Simulation summary

Calculations on the aqueous cleavage of the Si-N bond of Si(SiH3)2(NH2)-NHSiH3 (a cluster model of silicon-rich nitride) by acid hydrolysis with H3O⁺ (3 further explicit waters, etchant at 1 mol/L, associative path) with PBE0-D3(BJ)/SMD//B3LYP-D4 (remark: this method missed its lab check; no saddle was found, so a constrained structure stands in for it) yield a Gibbs energy ΔG of the Si–N bond-breaking transition state TS3 at 25 °C referenced to infinitely separated reactants of -12.4 kJ/mol.
Calculations on a Zn atom (bonded to 4 O; 2.79 Å from the defect) at interstitial H (charge -1; as a hydroxyl; nearest metals In at 2.4 Å, In at 2.5 Å, Ga at 2.6 Å, Zn at 2.7 Å and Zn at 2.8 Å) in a-InGaZnO (In:Ga:Zn = 3:1:2) with DFT-r2SCAN (remark: not checked against measurements; a learned potential made the glass; metals trap two of the electrons, and in HSE06 such forms are almost never as stable as charge +1; without the cell's charged background, about 0.2 eV higher per unit of positive charge; with the core hole its sign may differ) yield an initial-state chemical shift of the Zn 1s binding energy from its mean in the defect-free film of 0.61 eV and a change in the atom's initial-state Zn 1s binding energy on introducing the defect of 0.67 eV.
Calculations on a B atom (bonded to 3 O) of gaseous triisopropoxyborane (B(OiPr)3) (isolated molecule) with RPBE ΔSCF on r2SCAN+rVV10 geometries yield a B 1s binding energy (referenced to the vacuum level, calibrated to one measured line) of 197.41 eV and an EB(B 1s) − EB(B 1s of B bonded to 3 Cl in gas-phase BCl3) of -2.57 eV.
Calculations on the reaction HCl(g) → Cl(surface) + 1/2 H2(g) on Cu(111) slab, initially bare, with Cl surface coverage of 6.1 atoms per square nanometre (0.66 nm² cell) with r2SCAN+rVV10 (remark: this method missed its lab check) yield an average reaction energy from zero to this coverage of -1.38 eV.
Calculations on an In atom (bonded to 5 O at 2.06 to 2.27 Å; 3.3 Å from the defect's centre; 6.6 Å into the amorphous In3GaZn2O8 from the interface) at an O vacancy with added 2 H (charge +2; 6.0 Å into the amorphous In3GaZn2O8 from the interface) in a stack of amorphous Al2O3 on an amorphous In3GaZn2O8 substrate with r2SCAN ΔSCF on HSE06 geometries (remark: atoms' shifts narrowly missed their lab check; one small model of the interface; includes a wider rearrangement of the stack; the passivant doesn't stay bonded at the defect) yield a defect-induced shift in the In 3d binding energy of the same atom of 1.21 eV.
Calculations on the gas-phase reaction NbF5 → NbF4 + F with PBE0-D3(BJ) (remark: not checked against measurements) yield an enthalpy of bond dissociation at 298 K of 503.9 kJ/mol and a ΔS of reaction at T = 298 K and p = 1 bar of 151 J/(mol K).
With rev-vdW-DF2, we obtain for Al substituting for one Mo atom at a depth of 1.7 Å in Si-terminated hexagonal MoSi2(10-11) (Al relaxes off the site) (remark: this method missed its lab check on pure metals) a substitutional energy of Al at the Mo site (μ_Al and μ_Mo from the pure solids) of 1.57 eV and an energy change on moving the impurity to this site from an equivalent site 4.6 Å below the surface of -1.31 eV.
Calculations on the gas-phase dissociation SiMe(OMe)3 → SiMe(OMe)2 + OCH3 with ωB97M-V//ωB97X-D3(BJ) (remark: not checked against measurements) yield a ΔE_diss(0 K) of 5.28 eV.
With r2SCAN-D4/SMD//B3LYP-D4, we obtain for the hydrolysis of the Ge-Ge bond in Ge(GeH3)2(OH)-GeH3 (a cluster model of germanium) in aqueous solution (3 further explicit waters, in pure water, direct path with no adduct) (remark: this method missed its lab check) a G_rel of the reactant complex (RC) at 25 °C, with the infinitely separated reactants set to zero of 10.7 kJ/mol, a ΔG(INT) relative to isolated reactants (bond cleaved, new group on central atom, T = 25 °C) of 121.2 kJ/mol and a G_rel of the product complex (25 °C, reference: infinitely separated reactants) of 18.3 kJ/mol.
With r2SCAN ΔSCF, we obtain for interstitial Si in beta-Si3N4 in P63/m (charge +2, atom: Si with 4 N at 2.06 to 2.52 Å and 1 Si at 2.62 Å, part of the defect) (remark: such values missed their lab check; the frozen core may make Si's shifts 10 to 20% too large; less sure, as charge may have moved towards the hole) a Si 2p XPS chemical shift relative to the defect-free host of 1.20 eV and a screening contribution to the Si 2p binding-energy shift with respect to the pristine crystal of -0.49 eV.
Calculations on the NiSi(010) surface step PH3(ad) → PH2(ad) + H(ad) (Ni/Si-terminated, cell edges b < a < c) with rev-vdW-DF2 (remark: not checked against measurements) yield an energy of reaction with all species adsorbed separately of -0.70 eV.
Calculations on an O atom (bonded to 2 In and 2 Zn; 3.20 Å from the defect) at an O vacancy holding one H (charge -1; as H on metal; the missing O was bonded to 1 In, 2 Ga and 1 Zn; nearest metals Ga at 1.3 Å, In at 1.7 Å, Zn at 2.7 Å, Ga at 3.1 Å and Zn at 3.3 Å) in a-InGaZnO (In:Ga:Zn = 2:1:3) with HSE06 on r2SCAN geometries (remark: such values missed their lab check; a learned potential made the glass; metals trap two of the electrons, and in HSE06 such forms are almost never as stable as charge +1) yield a C_Q (e²qQ/h) of ¹⁷O of 3.13 MHz.
Calculations on MoI3(ads) → MoI2(ads) + I(ads) on the Mo(111) surface with non-spin-polarized r2SCAN+rVV10//rev-vdW-DF2 (remark: the same calculation in rev-vdW-DF2 missed its lab check; these minima needn't be the lowest) yield a forward reaction barrier relative to the local minimum directly before the TS of 0.385 eV and a reverse Ea from the product-side minimum next to the TS of 0.033 eV.
Calculations on gaseous W(NtBu)(NMe2) (name: (tert-butylimido)(dimethylamido)tungsten) with ωB97M-V//ωB97X-D3(BJ) (remark: not checked against measurements; a ground state's spin is unsure; spin-contaminated) yield a first vertical ionization energy of 7.00 eV and an adiabatic ionization potential of 6.14 eV.
Calculations on gaseous Hf(NEtMe)4 (name: tetrakis(ethylmethylamido)hafnium (TEMAH)) with B2GP-PLYP-D3(BJ)//ωB97X-D3(BJ) (remark: not checked against measurements) yield a first vertical ionization energy of 7.35 eV and an adiabatic ionization potential of 6.81 eV.
With one-shot HSE06 on r2SCAN+rVV10 orbitals and geometries, we obtain for an antipolar o-ZrO2 (100) film (Pbca, freestanding, 6 cation layers thick) (indexed on a 10.1 × 5.3 × 5.1 Å cell, 2×1 cell, bare) (remark: this method missed its lab check; the k-mesh can miss a band edge) an IE from the bulk valence band edge (two-face mean) of 8.98 eV.
Calculations on an O atom (bonded to 3 In and 1 Ga; 3.16 Å from the defect) at interstitial H (charge -1; as H on metal; nearest metals Ga at 1.6 Å, In at 2.2 Å, Zn at 2.5 Å, In at 3.4 Å and Ga at 3.5 Å) in a-InGaZnO (In:Ga:Zn = 1:1:4) with DFT-r2SCAN (remark: not checked against measurements; a learned potential made the glass; usually not the lowest form at this charge; includes a lasting rearrangement of the glass; without the cell's charged background, about 0.2 eV higher per unit of positive charge; with the core hole its sign may differ) yield an initial-state chemical shift of the O 1s binding energy from its mean in the defect-free film of 0.07 eV and a change in the atom's initial-state O 1s binding energy on introducing the defect of -0.04 eV.
Calculations on C54 TiSi2(001) with 8.3 O atoms per nm², deposited at random and annealed (mean of 2 samples, 157 Å² surface cell, with a the shortest axis and c the longest) with DFT-r2SCAN (remark: not checked against measurements; the bare face reconstructs in this cell) yield a k∥-conserving fraction of electron reflection of 0.27 and an electron interband reflection coefficient of 0.59.
With rev-vdW-DF2, we obtain for the reaction BHCl2* → BCl2* + H* on Rh(111) (remark: this method missed its lab check) an ETS − EIS, with the adsorbed reactant as initial state of 0.05 eV and a transition-state energy relative to the gas-phase reactant of -1.71 eV.
Calculations on SiMe3(OEt) adsorbed on dried amorphous SiO2, with strained, exposed Si and 1.4 free OH per nm² (coverage 0.69 per nm², intact) with RPBE-D3//r2SCAN+rVV10 (remark: the same calculation in r2SCAN+rVV10 missed its lab check; one small patch, and a learned potential made the glass; the surface is metastable, as it has a lower form) yield an adsorption energy E_ads (negative = exothermic) of -1.36 eV.
With DFT-r2SCAN, we obtain for the nitrogen-vacancy pair (N(As)–V(As)) in GaAs (charge -1, atom: Ga with 1 N at 2.11 Å, 2 As at 2.54 to 2.72 Å and 1 Ga at 2.86 Å, 2.1 Å from the defect) a QTAIM atomic charge of Ga in the ground state of 0.63 e and a Bader charge difference Δq of Ga (defective minus pristine crystal) of -0.04 e.
With LC-ωPBE-D3(BJ)/SMD//B3LYP-D4, we obtain for Si-Cl bond cleavage in Si(SiH3)3-Cl (cluster model of halogen-etched Si) by aqueous OH⁻ (3 further explicit waters, etchant at 1 mol/L, direct path with no adduct) (remark: this method missed its lab check; rough, as its top isn't a saddle) a Gibbs free energy barrier at 25 °C (largest rise from the reactants or any preceding minimum) of 45.9 kJ/mol and a log10 of the per-bond transition state theory rate in s⁻¹ at 25 °C in 1 M etchant of 4.8.
Calculations on an In atom (bonded to 4 O; 3.78 Å from the defect) at interstitial H (charge -1; as H on metal; nearest metals In at 1.7 Å, In at 3.1 Å, In at 3.2 Å, Ga at 3.4 Å and Ga at 3.5 Å) in amorphous In-Ga-Zn oxide (In:Ga:Zn = 2:2:1) with DFT-r2SCAN (remark: such values missed their lab check, which had only other elements; a learned potential made the glass; usually not the lowest form at this charge; includes a lasting rearrangement of the glass) yield a ¹¹⁵In NMR quadrupolar coupling parameter C_Q of 241 MHz and a quadrupolar asymmetry parameter ηQ of 0.71.
With DFT-HSE06, we obtain for polar o-Hf0.5Zr0.5O2 with 9.38% of the cations replaced by Ti (stress-free, one quasi-random Zr15Hf14Ti3O64 cell) a ⟨ε^S⟩, static relative permittivity of 26.1, an εa at fixed strain (static, long axis) of 21.3, an ε22^S (static) of 28.3 and an ε33^S (static, polar axis c) of 28.7.
With r2SCAN on HSE06 geometries, we obtain for the oxygen vacancy (V(O)) in monoclinic ZrHfO4 in #7 (polar orthorhombic phase, Hf and Zr in alternate (001) planes, charge -1, spin 1/2, on the O site with 2 Hf and 2 Zr at a mean 2.19 Å, about C1 symmetry, nucleus: Hf with 6 O at 2.04 to 2.23 Å, 3.39 Å from the atom with the most spin) (remark: hardly checked against measurements for such a metal; the isotropic part lacks core polarization) an isotropic hyperfine coupling constant of ¹⁷⁷Hf of 66.0 MHz and an axial part (A∥ − A_iso)/2 of the ¹⁷⁷Hf hyperfine tensor of 4.87 MHz.
With r2SCAN+rVV10, we obtain for a C atom (in C12H10Mo; bonded to H, 2 C and Mo; one of 7 alike) of reacted Mo(C6H6)2 (split into C12H10Mo (on Ru) and 2 × H (on Ru)) on bare Ru(0001) (coverage 0.99 per nm²) (remark: other products may be lower) a bond length d(C-H) of 1.08 Å, a shortest C-C bond distance of 1.42 Å, a longest C–C bond length of 1.43 Å, a bond length d(C-Mo) of 2.23 Å and a vertical distance above the highest heavy atom of the adsorbate-free surface of 3.7 Å.
With ωB97M-V//ωB97X-D3(BJ), we obtain for gaseous Ru(CO)4(OH2)⁺ (cation of: aquatetracarbonylruthenium) a ground state multiplicity M of 2.
With RPBE at r2SCAN's lattice, we obtain for the calcium-hydrogen pair (Ca(Al)–H(i)) in sapphire (Al2O3) (charge +1, C1 symmetry, local vibrational mode: the highest of 3, mainly a stretch of O-H) (remark: rough, as the stretch pulls hard on its neighbours) a harmonic frequency of 3007 cm-1.
Calculations on the gas-phase dissociation B(vinyl) → B + C2H3 with CCSD(T)//ωB97X-D3(BJ) (remark: not checked against measurements) yield a ΔE_diss(0 K) of 4.21 eV.
With DFT (LDA), we obtain for the 8-formula-unit BaTiO3 perovskite supercell with 6 Ca substituted for Ba (one quasi-random cell, stress-free, space group P42mc, pseudocubic axes a ≤ b ≤ c, single domain at 0 K and fixed strain) (remark: the same calculation in r2SCAN+rVV10 missed its lab check; the perovskite cell's tilts and polarity may come from its cation order; the cell is polar, so this may be a frozen ferroelectric's response) an avg. static dielectric constant κ of 132, a zero-frequency relative permittivity along a of 176, a static dielectric tensor component εbb of 176 and a static permittivity εc of 43.4.
Calculations on the gas-phase silylation AlH(CH3)2 + Si2H6 → AlH(SiH3)(CH3) + SiH3CH3 with r2SCAN-D4//ωB97X-D3(BJ) (remark: not checked against measurements) yield an enthalpy change of the reaction at 298 K of 3.2 kJ/mol.
Calculations on the reaction O-H* + HfCp(NMe2)3 → O-Hf(C5H5)(NMe2)2* + HNMe2 (HfCp(NMe2)3 = (cyclopentadienyl)tris(dimethylamido)hafnium) at a full inhibitor layer of butanethiol (bound by BuSH + OH* → C4H9S* + H2O; 3.3 per nm²) on a-HfO2 slab with 6.7 surface OH per nm² (1.19 nm² cell, gas at 10 Pa) with transition-state theory on optB88-vdW//r2SCAN+rVV10 (remark: not checked against measurements; one patch of a glass that a learned potential made; with estimated vibrations) yield a log10 of the rate constant from the adsorbed state in s⁻¹ at 250 °C of -2.1.